[r2SCAN] CrP4V in Cm: states at the Fermi level = 0.15 per eV per atom
[r²SCAN+rVV10] CrNb2Se4Te2 in P1: states at the Fermi level = 0.51 per eV per atom
[r2SCAN] Ti3ZnN in P63/mmc: states at the Fermi level = 0.30 per eV per atom
[r2SCAN] GeNiPd in P4/nmm: states at the Fermi level = 0.15 per eV per atom
[r2SCAN] AlPd5Se in P4/mmm: states at the Fermi level = 0.52 per eV per atom
[r2SCAN] CuGdZn2 in Cmcm: states at the Fermi level = 0.49 per eV per atom
[r2SCAN] Ba2P3Pd7Zn in I-4m2: states at the Fermi level = 0.48 per eV per atom
[r2SCAN] Ag2Al3Ga4 in P-1: states at the Fermi level = 0.29 per eV per atom
[r2SCAN] Ir5RuW2 in Amm2: states at the Fermi level = 0.46 per eV per atom
[r²SCAN+rVV10] Y3ScSb2 in Ibam: states at the Fermi level = 0.63 per eV per atom
[r2SCAN] AuPd2PtSc4 in R-3m: states at the Fermi level = 0.55 per eV per atom
[r²SCAN+rVV10] RhTe3Y4 in P2/c: states at the Fermi level = 0.56 per eV per atom
[r2SCAN] Cr2Sb3 in C2/m: states at the Fermi level = 0.35 per eV per atom
[r2SCAN] Cu3RuZn4 in P4/mmm: states at the Fermi level = 0.36 per eV per atom
[r2SCAN] LaMgSn2 in I-42m: states at the Fermi level = 0.16 per eV per atom
[r2SCAN] Pd3PtSe4 in P4_2/m: states at the Fermi level = 0.042 per eV per atom
[r2SCAN] Ni7Pt in Fm-3m: states at the Fermi level = 1.11 per eV per atom
[r2SCAN] Co8Fe4Ga3Ge in R-3m: states at the Fermi level = 0.26 per eV per atom
[r2SCAN] CaNi2GeAs in I4mm: states at the Fermi level = 0.60 per eV per atom
[r2SCAN] AgLaPt in Pmma: states at the Fermi level = 0.61 per eV per atom
[r2SCAN] Sr6Pd3Zn in P21/m: states at the Fermi level = 0.51 per eV per atom
[r2SCAN] Sr2MnRh4Ge3 in P-4m2: states at the Fermi level = 0.38 per eV per atom
[r2SCAN] C3MoTi3 in Cmcm: states at the Fermi level = 0.28 per eV per atom
[r2SCAN] Ir2La2TiZr in Ibam: states at the Fermi level = 1.04 per eV per atom